Compound, System, Theory, Remark, Smallest-magnitude principal component of A(²⁷Al) [MHz], Intermediate-magnitude principal value of the ²⁷Al hyperfine tensor [MHz], Largest-magnitude principal component of A(²⁷Al) [MHz]
AlN, "substitutional manganese on the aluminum site, charge 0, spin 2, about C3v symmetry, nucleus: Al with 4 N at 1.89 to 1.90 Å, 4.35 Å from the atom with the most spin, mean of 3 alike", HSE06 hybrid DFT, the isotropic part lacks core polarization, -0.21, -0.21, 0.54